First-principles data

formula; symmetry; system; theory; remark; result
Pt3S4; Fd-3m; -; PET-OMat-S (machine-learned potential); without LO-TO splitting; ω_max(Γ) 398 cm⁻¹
LaY; R-3m; under 4 GPa pressure; GGA-PBEsol; -; cell volume per atom 29.6 Å^3/atom
1T-PtSSe; -; P3m1 site ordering, fraction of unlike pairs = 50%; PBE+D3(BJ); doubtful; near-Fermi-level density of states (DOS, window half-width ≈ 0.4 eV) 0.188 states/eV per atom
InGaAlP3; Cm; -; GGA-PBE; -; hole conductivity effective mass (directional harmonic mean) 0.282 mₑ
AuZnGa4; Pmn21; -; PET-OMat-S (machine-learned potential); -; lowest optical-branch frequency at the BZ center (negative for an imaginary mode) -25.71 cm⁻¹
Cd2SeTe; R-3m; -; GGA-PBE; -; cell volume per atom 26.2 Å^3/atom
CuInAsCl; I2_12_12_1; biaxial ε_∥ = +1%, (100) plane; GGA-PBEsol; -; "strain energy 0.481 meV per atom; mean in-plane normal stress in the tension-positive convention 0.421 GPa"
AlBN2; Amm2; -; rVV10; -; cell volume per atom 11.5 Å^3/atom
Sc5In2N7; I4/mmm; +1% biaxial strain in the (110) plane; GGA-PBE; -; strain perpendicular to the (110) plane -0.663 %
GeSi3O8; P2/m; +1% biaxial strain in the (001) plane; rigid-ion Morse (force field); -; "strain energy 3.059 meV per atom; mean in-plane normal stress in the tension-positive convention 5.705 GPa"
1T-TiSSe; -; -; optB88-vdW; -; bulk elastic modulus 39 GPa
ordered Al0.25Ga0.75BNP; P-6m2; -; PET-OMAD-S+D3(BJ) (machine-learned potential); -; elastic constant C44 13.66 GPa